- PmH2Br in No. 164: r²SCAN+rVV10 electron mass (in the ab plane) 0.85 m_e, electron mass (along c) 1.0 m_e
- Ca2BiF in P4/nmm: DFT-r2SCAN electron mass (in the ab plane) 0.62 m_e